crystal; symmetry; system; functional; remark; result; lab value
KNa2VO4(1 0 0); I-42m; t_film = 11.5 Å; HSE03; -; EA 2.08 eV; -
GeO2; Cc; (010) surface, 8.9 Å film; r2SCAN meta-GGA; doubtful: the cells may differ in a second way, such as a distortion that only some of them made, so their differences needn't come from the stated change; VBM depth below vacuum 8.61 eV; -
Mg2Pb3Se3Te2; Imm2; -; r²SCAN0; -; "onset of the high-absorption region (α ≥ 10/μm) 2.728 eV; reflectance at 589 nm 34.27 %; RI at 589 nm 3.824; absorption index k at 589 nm 0.000; RI at 193 nm 1.337; absorption index k at 193 nm 1.947"; -
Zn2SeTe(0 1 0); Cm; t_film = 10.4 Å; HSE06 hybrid DFT; -; computed minimum vertical band gap 2.619 eV; bulk ZnSe0.5Te0.5 (alloy, F-43m): band gap 2.12 eV
AlGa3Si2O10; Cm; -; DFT (PBEsol); -; "direction-averaged optical dielectric constant 3.592; orientationally averaged refractive index in the long-wavelength limit 1.895"; -
CsKH2Br4; I422; -; r2SCAN meta-GGA; -; "mass per unit volume 3.209 g cm⁻³; nearest-neighbor distance averaged over all atoms 2.182 Å; length of lattice vector a 7.596 Å; unit cell dimension c 8.853 Å; mean interatomic distance between potassium and its 8 nearest neighbouring atoms 3.616 Å; mean interatomic distance between cesium and its 8 nearest neighbouring atoms 3.616 Å"; -
PrAlO3; R-3c; -; HSE06 hybrid DFT; -; computed band gap Eg 4.70 eV; -
LiOH (anhydrous lithium hydroxide); P4/nmm; neutral O-site vacancy, 24-atom host supercell, chemical potentials taken from the elemental phases; r²SCAN+D4; -; formation energy E_f 4.36 eV; -
Zr2PdAl2(1 0 0); P4/mbm; t_film = 19.4 Å; DFT (PBEsol); -; surface energy per unit area 2.00 J/m^2; -
ScCuSe2; P-3m1; -; DFT (PBEsol); -; "C44 31.01 GPa; Voigt-Reuss-Hill Poisson ratio ν_VRH 0.319; polycrystalline longitudinal elastic wave velocity vl 4.741 km s⁻¹; S-wave velocity of the polycrystalline material 2.442 km s⁻¹; θD^el 307.8 K"; -
Nb3W4Mo4(1 0 0); C2/m; t_film = 14.3 Å; r2SCAN meta-GGA; -; "nearest-neighbor distance averaged over all atoms 2.672 Å; separation of the film's two opposite outermost atomic planes 12.71 Å; minimum interatomic distance 2.563 Å"; -
Cu4MnSi2S7; P1; -; AM05; -; highest spin moment of any atom 4.129 μ_B; -
TaTi3Mo5; Cm; -; PET-OMat-S (machine-learned potential); -; "modulus of rigidity (Hill average) 37.48 GPa; Hill-averaged Young's modulus 105.2 GPa; largest normal-mode wavenumber at the simulation cell's Brillouin-zone center 257.8 cm-1; alloy formation enthalpy from the Fmmm parent compounds Ti4Mo5 and Ta4Mo5 2.287 meV/atom; Voigt-Reuss-Hill Poisson ratio ν_VRH 0.403; polycrystalline longitudinal elastic wave velocity vl 5.016 km s⁻¹"; -
SrCa3Zn; Cm; neutral Zn on the Sr site (12-fold site), calculated in a cell of 30 atoms; r2SCAN meta-GGA; -; displacement d_max of the most displaced host atom 0.564 Å; -
Pt8Sb; I4/mmm; -; DFT (PBEsol); -; V/N 15.5 Å³ per atom; -
MoAl2(0 0 1); Cmcm; t_film = 11.0 Å; DFT-LDA; -; computed band gap Eg 0.00 eV; bulk MoAl2 (phase not stated): band gap 0 eV (metallic, no gap)
AsSeCl; C2/m; neutral Cl on the Se site, calculated in a cell of 36 atoms; DFT-LDA; -; "computed largest Eg near the Fermi energy 0.927 eV; computed energy of the lowest unoccupied state relative to the highest occupied state 0.000 eV"; -
2H-stannic sulfide; -; sheet, 2L; r²SCAN+D3(BJ); -; "nearest-neighbor distance averaged over all atoms 2.569 Å; thickness between the outermost atoms 8.890 Å; average interlayer distance d 5.961 Å"; -
CdGeN2 (cadmium germanium nitride); I-42d; -; HSE06 hybrid DFT; -; "computed largest Eg near the Fermi energy 2.079 eV; computed energy of the lowest unoccupied state relative to the highest occupied state 2.079 eV"; -
CrB4 (chromium tetraboride); Pnnm; (0 0 1) slab, t_film = 4.2 Å; HSE06 hybrid DFT; -; computed band gap Eg 0.00 eV; -
SrNi4P2(0 0 1); P42/mnm; t_film = 7.0 Å; vdW-DF-cx; -; vacuum work function 3.08 eV; -
NbW2MoS8; Pmm2; Bi on the W site (site 2 of 2), site fraction 1/4; PET-OMat-S (machine-learned potential); doubtful: it includes the strain energy of another functional's geometry; ΔE_sub 5.55 eV; -
orthorhombic lanthanum indium oxide; -; Re on the In site, Re doping level: 25%; r2SCAN meta-GGA; doubtful: two programs disagree under PBEsol; highest spin moment of any atom 1.194 μ_B; -
GaAl3PSb3(11-20); R3m; t_film = 8.5 Å; HSE03+SOC; doubtful: this k-mesh is coarse for a metal; VBM depth below vacuum 5.22 eV; -